Computed values

With r2SCAN, we obtain for Ge1 Mn1 Y1 (space group #62) a ΔE_f of -0.70 eV per atom.